Calculated properties

Within HSE06-D3(BJ)//r²SCAN+rVV10 with a ωB97M-V cluster correction, the etch step (*Ge)2GeF2 + HCl(g) → (*Ge)GeClF2 + *GeH (HCl breaking the Ge-Ge back bond; once the site has reacted with 1 HF) on Ge(100)-(2×1), with one H on each dimer atom (1.28 nm² cell) (remark: not checked against measurements) is found to have an initial-state adsorption energy E_ad (negative for binding) of -0.28 eV and a relative energy of the product (separated reactants = 0) of -0.21 eV.